| Crystal | Symmetry | System | Functional | Remark | Highest phonon wavenumber at q = 0 (without LO–TO splitting) [cm-1] |
|---|---|---|---|---|---|
| ScTiN (scandium titanium nitride) | P-6m2 | lattice fixed to that of ScZrN | HSE | without LO-TO splitting | 554 |
| HfVN2 (hafnium vanadium nitride) | I4_1/amd | - | GGA-PBEsol | not the ground state; without LO-TO splitting | 565 |